{"compound": "hexagonal Be3Ni2Co", "space_group": "P6_3/mmc", "method": "DFT (r2SCAN)", "net magnetization [μB per atom]": 0.00}
{"compound": "triclinic Ga2CuSi2N5", "space_group": "P1", "method": "DFT (r2SCAN)", "net magnetization [μB per atom]": 0.00}